Simulation summary

I4/mmm In(101) on Fm-3m NiO(100) was studied in r²SCAN+rVV10 (remark: this method failed a lab check: work of separation), where its work of separation equals 1.05 J/m².

the β-Al0.25Ga1.75O3/β-Al1.5In0.5O3 heterojunction, strained to β-Al0.25Ga1.75O3 (010) was studied in a dielectric-dependent hybrid + spin-orbit coupling, where its electron barrier from the first layer into the second equals 0.549 eV, its computed first layer's gap equals 5.31 eV and its computed second layer's gap equals 6.11 eV.